Relaxed structures from a DFT study of Sc on Si's site at the Si core of the 90° Shockley partial in SiC (F-43m)

They can include metastable forms and reference structures, such as a clean host or a free molecule. Learned potentials proposed many of the starting structures, and made any amorphous part.

The defect in the dipole's cell (C288ScSi287, net moment 1 μB), relaxed in r2SCAN:
576
Lattice="15.0888 -15.1411 0.0158 16.9147 15.1411 -0.0209 0 0 12.3218" pbc="T T T"
C 12.056 -10.419 0.011
Si 13.836 -9.78 0.009
C 8.448 -7.879 0.018
C 13.828 -7.886 0.007
Si 15.61 -7.254 0.006
C 15.653 -5.364 0.005
C 20.93 -5.377 0.006
Si 22.702 -4.784 0.022
Si 6.58 -4.677 0.016
Si 17.437 -4.732 0.003
C 22.756 -2.899 0.024
C 27.843 -2.919 0.007
C 6.328 -2.832 0.017
C 12.225 -2.832 0.002
C 17.548 -2.843 0
Si 2.858 -2.197 0.012
Si 14.047 -2.207 0.003
C 2.608 -0.303 0.026
C 14.293 -0.318 0.004
Si 0.801 0.324 0
Si 5.986 0.428 0.017
C 16.275 2.21 -0.002
C 27.266 2.157 0.006
Si 18.078 2.843 -0.006
Si 29.042 2.828 -0.006
Si 12.816 2.888 -0.003
C 18.15 4.732 0.001
C 23.55 4.685 0.029
C 12.86 4.756 0.004
Si 25.353 5.335 0.006
Si 14.625 5.373 0.002
Si 19.948 5.354 0.005
C 9.338 7.242 -0.003
C 19.961 7.248 0.003
C 14.632 7.251 0.006
Si 11.103 7.851 0.019
Si 16.397 7.885 0
Si 21.751 7.885 0.008
C 11.081 9.713 0.047
C 16.358 9.772 -0.004
C 21.715 9.774 -0.001
Si 12.826 10.354 0.006
Si 18.122 10.408 -0.006
C 18.016 12.299 -0.014
Si 14.467 12.906 -0.017
Si 10.917 0.472 0.115
Si 23.544 2.76 0.066
Si 24.525 -2.323 0.17
C 25.057 -0.5 0.606
Si 8.75 0.529 1.177
C 26.59 -0.494 1.316
C 13.05 -12.938 1.546
C 14.738 -10.407 1.548
C 20.022 -10.35 1.535
Si 16.503 -9.768 1.547
C 11.137 -7.896 1.55
C 16.493 -7.883 1.545
C 21.775 -7.877 1.538
Si 12.934 -7.258 1.549
Si 23.546 -7.291 1.55
Si 18.262 -7.246 1.544
C 18.297 -5.366 1.543
C 7.563 -5.285 1.547
Si 9.417 -4.681 1.54
Si 14.781 -4.732 1.547
Si 20.07 -4.75 1.545
C 20.155 -2.866 1.539
C 14.897 -2.839 1.55
Si 16.706 -2.205 1.539
C 22.173 -0.38 1.489
C 16.939 -0.318 1.526
Si 18.763 0.313 1.498
Si 30.169 0.311 1.511
C 3.246 2.237 1.535
C 13.641 2.216 1.539
C 18.96 2.201 1.528
C 8.444 2.34 1.473
Si 15.422 2.848 1.539
Si 20.795 2.807 1.534
Si 4.962 2.929 1.518
Si 10.198 2.947 1.527
C 15.491 4.734 1.542
C 20.846 4.711 1.543
C 26.245 4.666 1.54
C 10.217 4.794 1.536
Si 6.691 5.41 1.508
Si 11.987 5.379 1.544
Si 17.273 5.367 1.541
C 17.287 7.257 1.541
Si 13.746 7.871 1.547
Si 19.068 7.89 1.541
C 13.711 9.747 1.549
C 19.032 9.785 1.538
Si 15.459 10.393 1.537
Si 20.812 10.433 1.537
C 15.364 12.279 1.525
Si 17.101 12.928 1.526
C 16.884 14.821 1.518
Si 14.809 -12.295 1.55
Si 11.134 -9.807 1.553
Si 7.551 -7.221 1.559
C 12.979 -5.359 1.551
C 23.543 -5.444 1.559
Si 25.292 -4.838 1.625
C 3.779 -2.81 1.576
C 9.583 -2.826 1.614
Si 21.928 -2.27 1.553
Si 26.965 -2.33 1.555
Si 11.371 -2.198 1.559
Si 5.563 -2.149 1.559
C 11.734 -0.312 1.588
C 5.301 -0.245 1.607
Si 13.493 0.325 1.556
Si 3.457 0.351 1.566
Si 26.268 2.729 1.552
Si 22.656 5.333 1.568
C 11.987 7.241 1.556
C 22.67 7.255 1.55
C 25.264 -2.995 1.715
C 24.383 2.109 1.657
Si 23.921 0.234 1.869
C 9.088 -0.279 2.907
Si 8.652 -2.134 3.038
C 29.275 -0.338 3.011
Si 21.343 0.271 3.019
Si 27.399 0.264 2.963
Si 7.572 2.96 3.018
C 7.574 4.809 3.044
C 15.708 -12.926 3.09
Si 17.455 -12.281 3.093
C 12.052 -10.428 3.09
C 17.391 -10.398 3.087
Si 13.834 -9.785 3.088
Si 19.143 -9.75 3.083
C 8.446 -7.886 3.098
C 13.829 -7.892 3.087
C 19.131 -7.881 3.084
Si 15.611 -7.257 3.085
Si 20.894 -7.269 3.08
Si 10.249 -7.25 3.097
C 15.655 -5.367 3.085
C 20.906 -5.413 3.084
C 10.283 -5.346 3.098
Si 22.671 -4.844 3.091
Si 12.1 -4.716 3.097
Si 17.438 -4.733 3.083
Si 6.659 -4.631 3.088
C 22.679 -3.018 3.089
C 27.846 -2.905 3.103
C 12.223 -2.815 3.119
C 17.546 -2.846 3.08
C 6.65 -2.665 3.081
Si 2.846 -2.2 3.097
Si 14.05 -2.202 3.1
Si 19.333 -2.221 3.077
C 2.611 -0.305 3.091
C 14.294 -0.312 3.108
C 19.549 -0.333 3.056
Si 0.813 0.324 3.073
Si 10.861 0.347 3.091
Si 16.105 0.324 3.083
C 11.012 2.236 3.06
C 16.283 2.211 3.077
C 21.658 2.158 3.096
C 27.242 2.162 3.065
C 5.816 2.358 3.063
Si 18.086 2.842 3.073
Si 29.031 2.817 3.061
Si 12.787 2.853 3.076
C 12.844 4.733 3.083
C 18.158 4.736 3.078
C 23.546 4.682 3.13
Si 25.353 5.329 3.087
Si 9.34 5.401 3.072
Si 14.616 5.362 3.082
Si 19.957 5.36 3.082
C 14.626 7.242 3.085
C 9.337 7.252 3.082
C 19.977 7.266 3.08
Si 11.106 7.846 3.102
Si 16.394 7.881 3.081
Si 21.774 7.91 3.084
C 11.09 9.698 3.129
C 16.355 9.768 3.078
C 21.763 9.833 3.075
Si 12.825 10.357 3.095
Si 18.119 10.406 3.076
C 18.008 12.295 3.072
Si 14.461 12.915 3.057
Si 5.988 0.508 3.192
Si 23.533 2.76 3.186
Si 24.359 -2.347 3.267
C 23.846 -0.513 3.731
Si 8.106 0.511 4.257
C 22.307 -0.5 4.404
C 26.732 -0.382 4.548
C 8.43 2.32 4.549
C 13.035 -12.942 4.622
Si 14.803 -12.301 4.627
C 14.734 -10.412 4.628
C 20.026 -10.359 4.629
Si 11.153 -9.79 4.633
Si 16.501 -9.773 4.627
C 11.151 -7.891 4.632
C 16.491 -7.887 4.626
C 21.776 -7.876 4.621
Si 12.942 -7.257 4.629
Si 18.259 -7.25 4.623
Si 23.546 -7.282 4.637
Si 7.548 -7.23 4.637
C 12.989 -5.362 4.629
C 18.293 -5.373 4.623
C 23.545 -5.428 4.644
C 7.555 -5.298 4.634
Si 20.065 -4.763 4.622
Si 9.379 -4.675 4.629
Si 14.788 -4.733 4.627
C 20.143 -2.89 4.62
C 3.807 -2.827 4.625
C 14.911 -2.844 4.63
C 9.416 -2.739 4.648
Si 21.912 -2.327 4.611
Si 26.958 -2.273 4.632
Si 5.584 -2.15 4.622
Si 16.713 -2.206 4.623
C 16.94 -0.318 4.62
Si 3.414 0.341 4.641
Si 13.439 0.337 4.645
Si 18.744 0.317 4.602
Si 30.147 0.307 4.571
C 3.25 2.233 4.619
C 13.634 2.22 4.62
C 18.948 2.207 4.617
Si 15.422 2.847 4.617
Si 20.776 2.822 4.621
Si 26.338 2.807 4.638
Si 4.973 2.915 4.619
Si 10.19 2.902 4.596
C 15.491 4.734 4.621
C 20.839 4.722 4.627
C 26.28 4.709 4.623
C 10.211 4.766 4.608
Si 22.648 5.344 4.649
Si 6.694 5.407 4.594
Si 11.981 5.369 4.625
Si 17.274 5.366 4.619
C 11.985 7.234 4.638
C 17.289 7.256 4.62
C 22.666 7.262 4.631
Si 13.746 7.866 4.627
Si 19.071 7.888 4.62
C 13.714 9.739 4.628
C 19.037 9.782 4.614
Si 15.459 10.395 4.617
Si 20.818 10.424 4.614
C 15.362 12.284 4.605
Si 17.101 12.93 4.605
C 16.881 14.823 4.585
Si 25.301 -4.827 4.684
C 25.278 -2.975 4.74
Si 11.316 -2.167 4.654
C 5.171 -0.28 4.675
C 11.575 -0.274 4.691
C 24.556 2.142 4.742
Si 24.988 0.26 4.954
C 7.819 -0.285 5.973
Si 21.516 0.262 6.048
Si 8.332 -2.148 6.102
C 19.638 -0.335 6.101
C 29.356 -0.342 6.126
Si 27.564 0.263 6.082
C 21.69 2.16 6.138
C 5.867 2.26 6.143
Si 7.581 2.939 6.101
C 7.574 4.793 6.127
Si 9.341 5.388 6.147
C 18.028 12.3 6.146
Si 14.464 12.906 6.144
C 15.706 -12.927 6.169
Si 17.453 -12.282 6.17
C 12.057 -10.425 6.172
C 17.392 -10.396 6.167
Si 13.837 -9.783 6.17
Si 19.143 -9.738 6.161
C 8.447 -7.88 6.179
C 13.831 -7.891 6.168
C 19.137 -7.866 6.162
Si 15.613 -7.256 6.166
Si 10.249 -7.248 6.167
Si 20.905 -7.249 6.161
C 15.658 -5.367 6.166
C 20.93 -5.378 6.166
C 10.285 -5.336 6.156
Si 22.702 -4.785 6.183
Si 6.607 -4.694 6.175
Si 12.104 -4.724 6.164
Si 17.441 -4.732 6.163
C 22.756 -2.899 6.184
C 27.841 -2.919 6.169
C 6.528 -2.801 6.17
C 12.214 -2.829 6.163
C 17.556 -2.843 6.161
Si 2.876 -2.197 6.172
Si 14.051 -2.204 6.164
Si 19.347 -2.219 6.152
C 2.615 -0.307 6.187
C 14.293 -0.316 6.164
Si 0.805 0.322 6.161
Si 16.095 0.323 6.152
Si 6.042 0.367 6.177
C 16.277 2.212 6.158
C 27.266 2.156 6.167
C 11.064 2.342 6.152
Si 18.08 2.845 6.155
Si 23.544 2.759 6.226
Si 29.042 2.824 6.155
Si 12.821 2.896 6.159
C 18.153 4.735 6.162
C 23.549 4.685 6.19
C 12.863 4.762 6.165
Si 25.353 5.333 6.167
Si 14.628 5.377 6.163
Si 19.951 5.358 6.166
C 9.338 7.241 6.158
C 14.634 7.254 6.167
C 19.967 7.256 6.164
Si 11.103 7.851 6.18
Si 16.4 7.888 6.161
Si 21.759 7.891 6.169
C 11.08 9.713 6.208
C 16.362 9.774 6.157
C 21.733 9.793 6.159
Si 12.825 10.353 6.167
Si 18.127 10.41 6.155
Si 24.524 -2.323 6.331
Si 10.917 0.496 6.289
C 25.056 -0.5 6.767
Si 8.798 0.509 7.337
C 26.589 -0.495 7.478
C 9.42 -2.731 7.595
C 22.174 -0.38 7.65
C 8.442 2.322 7.625
C 13.05 -12.939 7.707
Si 14.81 -12.296 7.709
C 14.738 -10.409 7.709
C 20.026 -10.361 7.689
Si 11.135 -9.812 7.711
Si 16.503 -9.769 7.707
C 11.14 -7.902 7.704
C 16.494 -7.884 7.706
C 21.774 -7.877 7.697
Si 12.937 -7.262 7.707
Si 23.545 -7.292 7.71
Si 7.55 -7.227 7.723
Si 18.262 -7.246 7.703
C 12.984 -5.363 7.703
C 18.298 -5.366 7.704
C 23.543 -5.445 7.719
C 7.556 -5.293 7.712
Si 9.38 -4.668 7.672
Si 14.786 -4.733 7.704
Si 20.071 -4.75 7.706
C 20.157 -2.866 7.701
C 3.823 -2.81 7.718
C 14.907 -2.84 7.701
Si 21.929 -2.27 7.715
Si 26.964 -2.33 7.716
Si 11.355 -2.164 7.687
Si 16.713 -2.205 7.696
Si 5.616 -2.147 7.739
C 11.743 -0.299 7.749
C 16.942 -0.317 7.685
Si 3.467 0.347 7.72
Si 13.498 0.329 7.718
Si 18.765 0.314 7.658
Si 30.169 0.31 7.671
C 3.255 2.233 7.692
C 13.644 2.219 7.701
C 18.961 2.202 7.689
Si 26.268 2.728 7.713
Si 20.796 2.808 7.695
Si 4.974 2.913 7.673
Si 10.197 2.946 7.686
Si 15.425 2.85 7.701
C 15.494 4.736 7.703
C 20.847 4.712 7.704
C 26.245 4.665 7.701
C 10.216 4.794 7.699
Si 22.655 5.333 7.729
Si 6.691 5.41 7.666
Si 11.987 5.38 7.705
Si 17.275 5.369 7.702
C 11.987 7.242 7.717
C 17.29 7.26 7.702
C 22.669 7.256 7.712
Si 13.746 7.872 7.708
Si 19.072 7.893 7.702
C 13.711 9.748 7.709
C 19.04 9.789 7.698
Si 15.46 10.394 7.697
Si 20.823 10.433 7.7
C 15.364 12.279 7.683
Si 17.102 12.928 7.682
C 16.883 14.82 7.676
Si 25.292 -4.838 7.786
C 5.326 -0.256 7.767
C 24.383 2.108 7.818
C 25.263 -2.996 7.876
Si 23.921 0.234 8.03
C 9.08 -0.267 9.077
Si 27.399 0.264 9.124
C 15.709 -12.926 9.248
Si 17.455 -12.28 9.249
C 12.052 -10.427 9.25
C 17.392 -10.398 9.245
Si 13.834 -9.785 9.248
Si 19.144 -9.75 9.238
C 13.829 -7.892 9.247
C 19.131 -7.881 9.241
Si 15.611 -7.257 9.245
Si 20.895 -7.269 9.24
Si 10.249 -7.246 9.238
C 15.655 -5.367 9.244
C 20.906 -5.413 9.246
C 10.282 -5.339 9.215
Si 12.101 -4.715 9.239
Si 17.438 -4.733 9.243
C 12.228 -2.815 9.233
C 17.546 -2.846 9.24
Si 2.849 -2.199 9.245
Si 14.053 -2.201 9.239
Si 19.333 -2.221 9.238
Si 8.649 -2.121 9.185
C 2.612 -0.304 9.242
C 19.549 -0.333 9.217
C 29.275 -0.338 9.171
Si 0.813 0.325 9.228
Si 16.108 0.324 9.243
Si 21.343 0.271 9.179
C 11.012 2.238 9.221
C 16.284 2.212 9.238
C 27.242 2.162 9.226
C 5.813 2.362 9.226
Si 18.087 2.843 9.234
Si 29.031 2.817 9.221
Si 12.788 2.854 9.236
Si 7.571 2.964 9.169
C 12.844 4.734 9.244
C 18.158 4.736 9.239
C 7.572 4.813 9.2
Si 25.353 5.331 9.249
Si 9.339 5.402 9.234
Si 14.617 5.362 9.243
Si 19.957 5.361 9.244
C 14.627 7.243 9.246
C 9.337 7.254 9.243
C 19.977 7.267 9.242
Si 16.395 7.882 9.242
Si 21.774 7.911 9.249
C 16.356 9.769 9.237
C 21.764 9.834 9.241
Si 18.12 10.407 9.235
C 18.011 12.296 9.22
Si 14.461 12.915 9.216
C 8.446 -7.883 9.259
Si 22.671 -4.844 9.253
Si 6.66 -4.629 9.264
C 22.679 -3.018 9.25
C 27.846 -2.905 9.263
C 6.652 -2.664 9.27
C 14.302 -0.312 9.265
Si 10.862 0.349 9.257
C 21.658 2.159 9.257
Si 23.533 2.76 9.347
C 23.546 4.683 9.29
Si 11.106 7.847 9.263
C 11.09 9.698 9.29
Si 12.826 10.357 9.255
Si 24.359 -2.347 9.428
Si 5.98 0.513 9.356
C 23.846 -0.513 9.892
Si 8.087 0.545 10.425
C 9.568 -2.809 10.633
C 22.307 -0.5 10.565
C 26.733 -0.381 10.709
Si 30.148 0.308 10.731
C 8.43 2.35 10.696
C 16.882 14.824 10.742
C 13.035 -12.941 10.783
Si 14.803 -12.3 10.787
C 14.734 -10.411 10.789
C 20.021 -10.347 10.785
Si 11.152 -9.785 10.791
Si 16.501 -9.771 10.787
C 11.147 -7.882 10.784
C 16.491 -7.886 10.786
C 21.777 -7.874 10.781
Si 12.94 -7.253 10.785
Si 18.259 -7.25 10.783
Si 23.546 -7.281 10.798
Si 7.55 -7.22 10.802
C 12.985 -5.358 10.781
C 18.292 -5.373 10.784
C 23.545 -5.427 10.806
C 7.562 -5.284 10.8
Si 20.064 -4.763 10.784
Si 25.301 -4.826 10.845
Si 9.41 -4.673 10.764
Si 14.785 -4.732 10.784
C 20.141 -2.89 10.782
C 3.768 -2.824 10.77
C 14.903 -2.842 10.783
Si 21.911 -2.327 10.772
Si 26.959 -2.273 10.793
Si 11.343 -2.192 10.78
Si 16.708 -2.205 10.781
Si 5.54 -2.149 10.806
C 5.152 -0.268 10.831
C 11.587 -0.287 10.843
C 16.94 -0.318 10.781
Si 3.4 0.349 10.797
Si 13.444 0.333 10.803
Si 18.744 0.317 10.763
C 3.24 2.239 10.777
C 13.633 2.217 10.78
C 18.948 2.206 10.778
Si 15.421 2.845 10.778
Si 20.776 2.822 10.782
Si 26.338 2.808 10.799
Si 4.96 2.933 10.778
Si 10.187 2.908 10.753
C 15.49 4.732 10.782
C 20.84 4.722 10.789
C 26.28 4.711 10.784
C 10.214 4.77 10.77
Si 22.649 5.346 10.811
Si 6.693 5.409 10.754
Si 11.982 5.37 10.786
Si 17.273 5.364 10.78
C 11.986 7.235 10.799
C 17.286 7.254 10.781
C 22.667 7.263 10.793
Si 13.746 7.866 10.788
Si 19.068 7.886 10.782
C 13.714 9.74 10.789
C 19.03 9.78 10.775
Si 15.459 10.395 10.777
Si 20.809 10.426 10.778
C 15.363 12.284 10.762
Si 17.102 12.93 10.761
C 25.278 -2.975 10.901
C 24.557 2.142 10.903
Si 24.988 0.26 11.115
C 7.713 -0.103 12.135
Si 21.515 0.262 12.209
Si 27.565 0.263 12.243
C 15.702 -12.926 12.33
Si 17.448 -12.278 12.332
C 17.391 -10.393 12.328
Si 19.142 -9.733 12.323
C 19.136 -7.863 12.324
Si 10.251 -7.244 12.327
Si 20.906 -7.249 12.322
C 10.293 -5.341 12.314
Si 12.105 -4.722 12.324
Si 19.343 -2.219 12.314
Sc 8.361 -2.139 12.276
C 19.636 -0.336 12.263
C 29.358 -0.341 12.287
Si 16.094 0.322 12.313
C 21.69 2.16 12.299
C 5.832 2.307 12.307
C 11.053 2.325 12.312
Si 7.569 2.939 12.26
C 7.572 4.796 12.289
Si 9.339 5.389 12.308
